Calculations on Mg2Co5SiB2 [P4/mbm] with r²SCAN yield a volume per atom of 10.2 Å³/atom. Calculations on Nb2F13 [P-1] with r²SCAN+rVV10 yield a volume per atom of 13.4 Å³/atom. Calculations on MnPd7Sb2Te2 [I4/mmm] with r²SCAN yield a volume per atom of 20.1 Å³/atom. With r²SCAN, we obtain for YMgGaSn [Pmmm] a volume per atom of 22.4 Å³/atom. With r²SCAN, we obtain for RbAgAc2F8 [Pmmm] a volume per atom of 18.2 Å³/atom. With r²SCAN, we obtain for SrBiO2(NO3) [Cm] a volume per atom of 15.0 Å³/atom. With r²SCAN, we obtain for Mg5Ag6Au [Immm] a volume per atom of 17.7 Å³/atom. Calculations on KHg2SnBr8 [P-1] with r²SCAN+rVV10 yield a volume per atom of 33.0 Å³/atom. With r²SCAN, we obtain for La2Cr2Ge2N [C2/m] a volume per atom of 19.3 Å³/atom. With r²SCAN, we obtain for Co21Sn2B6 [Fm-3m] a volume per atom of 10.0 Å³/atom. Calculations on KAcNb6Cl18 [R3] with r²SCAN+rVV10 yield a volume per atom of 25.1 Å³/atom. With r²SCAN, we obtain for Ti2Co2Pt [Cmcm] a volume per atom of 13.6 Å³/atom. Calculations on Y2MnNpO8 [C2/m] with r²SCAN yield a volume per atom of 13.9 Å³/atom. Calculations on BaLaBiCuO5 [P4mm] with r²SCAN yield a volume per atom of 16.2 Å³/atom. Calculations on LiCuGeF6 [P-31c] with r²SCAN yield a volume per atom of 11.3 Å³/atom. Calculations on V3NiP4 [Pm] with r²SCAN yield a volume per atom of 13.2 Å³/atom.